Calculated properties

formula & space group & theory & formation energy per atom [eV/atom] \\
\hline
tetragonal Ba₃Sc₂O₆ & I4/mmm, No. 139 & r²SCAN & -3.33 \\
trigonal La₂GaI₂ & P3̄m1, No. 164 & r2SCAN+rVV10 & -1.22 \\